Crystal & Symmetry & System & Functional & Remark & Result & lab value \\
\hline
ordered Hf$_{0.75}$Zr$_{0.25}$C & No. 65 & +1.5% uniaxial deformation along [100] & PBEsol & - & D(E) averaged from about 0.2 eV below to about 0.2 eV above E$_{F}$ 0.146 states/eV per atom; strain energy E$_{s}$ 3.597 meV per atom; axial stress under uniaxial loading (tensile positive) 6.332 GPa & - \\
CsI & No. 225 & - & GW (G₀W₀@PBE) & - & calculated band-gap energy 6.02 eV & CsI (B2 (CsCl-type), Pm-3m): band gap = 6.3 eV \\
C & Fd-3m & +3% uniaxial strain along [001] & PBEsol & - & ε(0) 5.8 & unstrained C (diamond, Fd-3m): static permittivity = 5.7 (CVD) \\
rock-salt NZr & - & +3% isotropic strain within the (001) plane & PBE & - & D(E) averaged from about 0.2 eV below to about 0.2 eV above E$_{F}$ 0.351 states/eV per atom; average Fermi velocity 9.596 10⁵ m/s; strain energy E$_{s}$ 34.72 meV per atom; mean biaxial stress (tension positive) 14.36 GPa & - \\
Cu2BiSbS4 & P21/m & - & PBE+D4 & - & average volume per atom 21.1 Å^3/atom & - \\
face-centered cubic Ir & - & - & PW91 & - & D(E$_{F}$) 0.923 states/eV per atom; average Fermi velocity 8.037 10⁵ m/s & - \\
CsCl-type AuLi & No. 221 & - & PET-MAD-S 1.6 (machine-learned potential) & - & elastic stiffness constant C$_{11}$ 53.75 GPa; elastic stiffness constant C$_{12}$ 60.29 GPa; elastic stiffness constant C$_{44}$ 38.71 GPa & - \\
CuGaH$_{6}$K$_{2}$ & No. 225 & P = 3 GPa & PBE & - & D(E) averaged from about 0.2 eV below to about 0.2 eV above E$_{F}$ 0.107 states/eV per atom & - \\
Mo$_{3}$SSe$_{7}$W & No. 156 & - & rev-vdW-DF2 & doubtful: it includes the strain energy of another functional's geometry & ΔE$_{f}$ -0.66 eV per atom & - \\
CGe$_{2}$Pb$_{2}$Ta & No. 156 & P = 1 GPa & PBE & - & lattice parameter a 3.347 Å; unit-cell edge length c 13.93 Å; ρ 9.247 g/cm^3; average nearest-neighbor distance 2.499 Å; minimum first-shell coordination distance d$_{min}$ of Pb 2.309 Å; maximum first-shell Pb–neighbour separation r$_{max}$ 3.347 Å & - \\
Co$_{8}$Ta$_{3}$Ti & No. 156 & -0.75% uniaxial deformation along [0001] & LDA & - & average transverse strain 0.205 % & - \\
GaInPSb & No. 25 & under biaxial strain of +2% in the (001) plane, other dimensions fixed & PBE & - & strain energy E$_{s}$ 7.348 meV per atom; mean biaxial stress (tension positive) 2.066 GPa & - \\
GaP$_{3}$Sb$_{2}$ & No. 119 & - & PET-OMAD-S (machine-learned potential) & - & wavenumber of the lowest-lying optical phonon at the Brillouin zone centre (negative if imaginary) -30.05 cm^-1 & - \\
CoNiRu$_{2}$Si$_{8}$ & No. 12 & +1% isotropic strain within the (001) plane & MACE-MPA-0 (machine-learned potential) & - & strain energy E$_{s}$ 2.225 meV per atom; mean biaxial stress (tension positive) 2.559 GPa & - \\
AsBrHg$_{2}$ & No. 156 & - & PET-MAD-S 1.6 (machine-learned potential) & - & Voigt–Reuss–Hill shear modulus 7.47 GPa; modulus of elasticity (Hill average) 20.79 GPa; elastic stiffness constant C$_{11}$ 57.11 GPa; elastic stiffness constant C$_{12}$ 40.00 GPa; elastic stiffness constant C$_{13}$ 14.45 GPa; elastic stiffness constant C$_{33}$ 45.50 GPa & - \\
NbSi$_{3}$V$_{4}$ & No. 140 & +2.4% isotropic strain within the (001) plane & r²SCAN & - & average volume per atom 14.0 Å^3/atom & - \\